amorphous Ga-Zn oxide (Ga:Zn = 1:2), Zn atom (bonded to 4 O; 3.98 Å from the defect) at an O vacancy holding two H (charge +2; as one H on metal and a hydroxyl; the missing O was bonded to 1 Ga and 3 Zn; nearest metals Ga at 1.7 Å, Zn at 2.3 Å, Zn at 2.8 Å, Zn at 3.0 Å and Zn at 3.4 Å) / LAK on r²SCAN geometries (remark: such values missed their lab check; a learned potential made the glass) / C_Q (e²qQ/h) of ⁶⁷Zn: -27.2 MHz
amorphous ternary oxide containing indium and zinc in a mole ratio of 1 to 5, Zn atom (bonded to 4 O; 3.77 Å from the defect) at an O vacancy (charge +2; the missing O was bonded to 2 In and 2 Zn; nearest metals In at 2.4 Å, In at 2.5 Å, Zn at 2.6 Å, Zn at 2.6 Å and Zn at 3.4 Å) / HSE06 on r²SCAN geometries (remark: such values missed their lab check; a learned potential made the glass) / C_Q (e²qQ/h) of ⁶⁷Zn: 15.9 MHz
amorphous In-Ga-Zn-O (In:Ga:Zn = 1:4:1), Zn atom (bonded to 4 O; 2.41 Å from the defect) at interstitial H (charge +1; as a hydroxyl; nearest metals Ga at 2.3 Å, Zn at 2.4 Å, Zn at 2.4 Å, Ga at 2.7 Å and Ga at 3.0 Å) / r²SCAN (remark: such values missed their lab check; a learned potential made the glass) / C_Q (e²qQ/h) of ⁶⁷Zn: 14.1 MHz / electric-field-gradient (EFG) asymmetry η: 0.52
amorphous ternary oxide containing gallium and zinc in a mole ratio of 1 to 5, Zn atom (bonded to 4 O; 3.77 Å from the defect) at interstitial H (charge -1; as H on metal; nearest metals Zn at 1.6 Å, Zn at 1.8 Å, Zn at 3.0 Å, Zn at 3.0 Å and Zn at 3.2 Å) / HSE06 on r²SCAN geometries (remark: such values missed their lab check; a learned potential made the glass; usually not the lowest form at this charge) / C_Q (e²qQ/h) of ⁶⁷Zn: -17.4 MHz
amorphous In-Ga-Zn oxide (In:Ga:Zn = 1:1:4), Zn atom (neighbours O at 2.07, 2.10, 2.13 and 2.27 Å; H at 1.67 Å; nearest metal In at 2.80 Å; 1.67 Å from the defect) at an O vacancy with one H 4.2 Å away (charge -1; as H on metal; the missing O was bonded to 1 In and 3 Zn; the metals nearest to the vacant site are Ga at 1.5 Å, In at 1.8 Å, Zn at 2.5 Å, Zn at 2.6 Å and Zn at 3.3 Å) / r²SCAN (remark: such values missed their lab check; a learned potential made the glass; metals trap two of the electrons, and in HSE06 such forms are almost never as stable as charge +1) / C_Q (e²qQ/h) of ⁶⁷Zn: -16.9 MHz / electric-field-gradient (EFG) asymmetry η: 0.77
amorphous In-Ga-Zn-O (In:Ga:Zn = 1:3:6), Zn atom (bonded to 5 O at 1.95 to 2.36 Å), defect-free, quenched sample 5 / r²SCAN with semicore states (remark: such values missed their lab check; a learned potential made the glass) / C_Q (e²qQ/h) of ⁶⁷Zn: -31.4 MHz
amorphous ternary oxide containing indium and zinc in a mole ratio of 1 to 2, Zn atom (bonded to 4 O at 1.92 to 2.11 Å), defect-free, quenched sample 3 / r²SCAN with semicore states (remark: such values missed their lab check; a learned potential made the glass) / C_Q (e²qQ/h) of ⁶⁷Zn: -25.3 MHz
amorphous In-Zn oxide (In:Zn = 2:1), Zn atom (bonded to 4 O; 3.02 Å from the defect) at an O vacancy (charge +2; the missing O was bonded to 2 In and 1 Zn; nearest metals In at 2.1 Å, Zn at 2.4 Å, In at 3.0 Å, Zn at 3.0 Å and In at 3.2 Å) / HSE06 on r²SCAN geometries (remark: such values missed their lab check; a learned potential made the glass; includes a lasting rearrangement of the glass) / C_Q (e²qQ/h) of ⁶⁷Zn: 27.0 MHz